Calculated properties

Ba2SiSSe3 (P21/m), P substituting for Se (site 1 of 2), 16.7% P by HSE03 -> calculated max. energy gap near E_F 1.822 eV, calculated HOMO-LUMO gap 0.775 eV, total spin magnetic moment of the cell 1 Bohr magnetons, maximum local spin moment 0.402 Bohr magnetons
rock-salt cadmium(II) sulfide, Sc-on-Cd substitution (Sc_Cd), 1 of 16 replaced by DFT (r2SCAN) (remark: doubtful) -> total spin magnetic moment of the cell 0.750 Bohr magnetons, maximum local spin moment 0.032 Bohr magnetons
Sc4AsS3 (I4/mmm) by DFT-PBEsol (remark: without LO-TO splitting) -> highest optical phonon frequency at Γ 326 cm⁻¹
Zr2PtS6 (P-3m1), neutral Zr antisite on the Pt site (Zr_Pt), 36-atom cell, μ_i = μ_i(pure element) by r2SCAN+D3(BJ) -> ΔE_f -3.1 eV
CrNi6Sb (P4/mmm), Fe-on-Ni substitution (Fe_Ni) (next to 2 Cr, 8 Ni and 2 Sb), 1 of 24 replaced by DFT (r2SCAN) -> a-axis lattice constant 3.645 angstrom, c-axis lattice parameter 7.217 angstrom, ⟨d_NN⟩ (dopant site, 12-fold coordination) 2.581 angstrom, volume change per atom 1.810 %
Hf3Ti2C2N3 (R-3m) by r2SCAN+rVV10 -> density of states N(E) averaged over approximately E_F ± 0.4 eV 0.287 states/eV per atom
TiVFeCo (F-43m), Sc substituting for Ti, 1 in 8 by DFT (r2SCAN) (remark: doubtful) -> a-axis lattice constant 5.894 angstrom, ⟨d_NN⟩ (dopant site, 8-fold coordination) 2.614 angstrom, volume change per atom 1.388 %
full-Heusler CrCo2Ge, (110) face, 8.0-Å-thick slab by WC (remark: doubtful: it includes the strain energy of another functional's geometry) -> surface energy 2.3 J/m²
AgCu2 (Fd-3m), Au-on-Ag substitution (Au_Ag), 1 of 8 replaced by DFT (LDA) (remark: doubtful: it includes the strain energy of another functional's geometry) -> substitution energy E_sub -0.2 eV
ordered Mg0.5Zn0.5Se (Pmc21), P-on-Se substitution (P_Se) (site 2 of 2), 1 of 16 replaced by DFT (LDA) (remark: doubtful: it includes the strain energy of another functional's geometry) -> substitution energy E_sub 2.6 eV
Nb7Au (P4/mmm), Sc-on-Nb substitution (Sc_Nb) (site 3 of 3), 1 of 28 replaced by DFT-PBEsol -> density of states N(E) averaged over approximately E_F ± 0.4 eV 0.895 states/eV per atom
Cd2OTe (I-42d) by r2SCAN-L -> density of states N(E) averaged over approximately E_F ± 0.4 eV 0.219 states/eV per atom
Cs3Cl2Br (P-3m1), (11-20) face, 9.9-Å-thick slab by DFT-PBEsol -> surface energy 0.2 J/m²
CaMg5AlGa (C2/c) by HSE03 -> cell volume per atom 24 A^3/atom
BaYNO (Pca21), (110) surface, 10.9 Å film by DFT (r2SCAN) -> ionization potential (IP) 2.2 eV
Sc3Ru2Au (P4/mmm), neutral Au antisite on the Ru site (Au_Ru), cell size N_atoms = 24 by DFT-PBEsol -> density of states N(E) averaged over approximately E_F ± 0.4 eV 0.457 states/eV per atom